Simulation summary

Ca₃LaZn₈ (P3), neutral zinc-site vacancy (site 1 of 4), 36-atom cell, μi = μi(pure element) / vdW-DF2 (remark: doubtful: it includes the strain energy of another functional's geometry) / formation energy 0.9 eV
MgNi₂O₄ (C2/m), neutral interstitial fluorine atom, 28-atom cell, μi = μi(pure element) / DFT-LDA (remark: doubtful: it includes the strain energy of another functional's geometry) / formation energy -2.4 eV
MgZnSeTe (R3m), neutral selenium on the tellurium site, 28-atom cell, μi = μi(pure element) / r2SCAN meta-GGA / formation energy -1.0 eV
CuIn (I4/m), neutral native indium interstitial, supercell of 24 atoms, under indium-rich conditions / DFT (PBEsol) / formation energy 0.7 eV
VPt₂Pd₆ (Fmmm), neutral palladium-site vacancy (next to 8 Pd, 2 Pt and 2 V), 27-atom cell, μi = μi(pure element) / BEEF-vdW (remark: doubtful: it includes the strain energy of another functional's geometry) / formation energy 0.9 eV
Mg₂Ga₃AlO₈ (C2/m), neutral gallium-site vacancy (6-fold site), 28-atom cell, μi = μi(pure element) / HSE06 hybrid DFT (remark: doubtful: it includes the strain energy of another functional's geometry) / formation energy 10.1 eV
YIrZn (Cmcm), neutral Zn-on-Ir antisite, 36-atom cell, from the pure elements / r2SCAN meta-GGA / formation energy 0.9 eV
Hg₂ZnSe₃ (P3m1), neutral selenium-site vacancy (next to 3 Hg and 1 Zn), 24-atom cell, μi = μi(pure element) / SevenNet-l3i5 (machine-learned potential) / formation energy 1.6 eV
MgPd₄In₃ (I4/mmm), neutral palladium on the indium site (8-fold site), 32-atom cell, μi = μi(pure element) / MACE-MPA-0 (machine-learned potential) / formation energy 0.6 eV
Ta₃Ti₂C₅ (R-3m), neutral tantalum-site vacancy (site 2 of 2), 40-atom cell, μi = μi(pure element) / r2SCAN meta-GGA / formation energy 4.0 eV
La₂Y₃ScTe₆ (P-1), neutral lanthanum on the yttrium site (site 1 of 2), 36-atom cell, μi = μi(pure element) / r2SCAN meta-GGA / formation energy -0.6 eV
Zn8S4Se3Te (Pmm2), neutral Zn vacancy (site 4 of 5), 32-atom cell, from the pure elements / DFT-LDA (remark: doubtful: it includes the strain energy of another functional's geometry) / formation energy 3.6 eV
ZrZnInAl (Pmmm), neutral indium-site vacancy, 32-atom cell, μi = μi(pure element) / HSE06 hybrid DFT (remark: doubtful: it includes the strain energy of another functional's geometry) / formation energy 1.5 eV
GaAl₄As₂Sb₃ (P1), neutral interstitial oxygen atom, 40-atom cell, μi = μi(pure element) / DFT-LDA (remark: doubtful: it includes the strain energy of another functional's geometry) / formation energy -2.0 eV
Th₃N₄ (R-3m), neutral native nitrogen interstitial, supercell of 28 atoms, under nitrogen-rich conditions / MACE-MPA-0 (machine-learned potential) / formation energy 1.7 eV
Nb14WRh (Cmmm), neutral W-on-Nb antisite (site 4 of 6), 32-atom cell, from the pure elements / r2SCAN+SOC (remark: doubtful: it includes the strain energy of another functional's geometry) / formation energy 0.3 eV
NaLiSn₂Br₆ (R3), neutral bromine-site vacancy (site 2 of 2), 30-atom cell, μi = μi(pure element) / DFT (PBEsol) / formation energy 2.9 eV
Ta₂RuPt (I4/mmm), neutral tantalum-site vacancy, 32-atom cell, μi = μi(pure element) / HSE06 hybrid DFT (remark: doubtful: it includes the strain energy of another functional's geometry) / formation energy 2.5 eV
Ag₃As₂O₈ (P-1), neutral silver-site vacancy (5-fold site), 26-atom cell, μi = μi(pure element) / PET-OMAD-S (machine-learned potential) / formation energy 1.4 eV
Sr₂CuNi₃Sb₄ (P-4m2), neutral interstitial carbon atom, 30-atom cell, μi = μi(pure element) / HSE06 hybrid DFT (remark: doubtful: it includes the strain energy of another functional's geometry) / formation energy 3.0 eV
Li₃HTeO₄ (P2₁/m), neutral lithium on the tellurium site, 36-atom cell, μi = μi(pure element) / rVV10 / formation energy 4.5 eV
Nb₅Pt₄Cu (P4/mmm), neutral niobium-site vacancy (site 3 of 3), 40-atom cell, μi = μi(pure element) / r2SCAN meta-GGA / formation energy 2.4 eV
PdSe6Br2 (P-1), neutral Se vacancy (site 2 of 3), 27-atom cell, from the pure elements / HSE06+D3(BJ) (remark: doubtful: it includes the strain energy of another functional's geometry) / formation energy 1.4 eV
Ta3NbCo12 (P-6m2), neutral Ta vacancy (site 1 of 2), 48-atom cell, from the pure elements / SevenNet-l3i5 (machine-learned potential) / formation energy 2.9 eV